Computed values

Formula, Space group, System, Theory, Difference between the highest and lowest ¹²¹Sb site isomer shifts [mm/s], Nuclear quadrupole coupling constant (NQCC) of ¹²¹Sb [mm/s]
AgYSb2, "P4/nmm, #129", element: Sb, r2SCAN meta-GGA, 2.16, 16.33